Q: What does r²SCAN+rVV10 give for the etch step (*Si)3SiF + CF2(g) → (*Si)2SiF-CF2-*Si (CF2 inserting into the Si-Si back bond) on Si(111), with one F on each top Si atom (1.15 nm² cell) (remark: not checked against measurements)?
A: The E_ads of the reactant prior to reaction (more negative = stronger binding) is -0.24 eV and the ΔE from the separated reactants to the product is -1.22 eV.

Q: What does rev-vdW-DF2 give for Mo((CH3)3CN)(N(CH3)2)2 adsorbed on Mo(111)?
A: The d_min(Mo_ads-Mo_surf) is 2.65 Å, the shortest interfacial N–Mo bond, adsorbate N to surface Mo is 1.97 Å, the longest C-C bond length in the adsorbate is 1.54 Å, the longest molybdenum-nitrogen bond length in the adsorbate is 2.22 Å and the longest carbon-nitrogen bond length in the adsorbate is 1.48 Å.